Computed values

- Cd2Nb2O7 [Fd-3m]: HSE06 formation enthalpy -2.19 eV per atom
- hexagonal BaTa₃S₇ [P6̄, no. 174]: PBEsol formation enthalpy -1.25 eV per atom
- orthorhombic Cs₄Mg₃F₁₀ [Cmce, no. 64]: r2SCAN formation enthalpy -3.44 eV per atom
- monoclinic Ba₄SrFeOs₂O₁₂ [C2/m, no. 12]: r2SCAN+U formation enthalpy -2.37 eV per atom